WC run on Hf4Zr3C7 (R3m), neutral hafnium vacancy (site 2 of 4), 42-atom cell finished: density of states within about 0.4 eV of the Fermi level = 0.270 states/eV per atom
r2SCAN+rVV10 run on PtGeS2Se (C2/m), neutral sulfur-on-germanium antisite defect, 30-atom cell finished: mean outward shift of the defect site's first shell of neighbours = 0.098 Å, largest shift of a host atom = 0.633 Å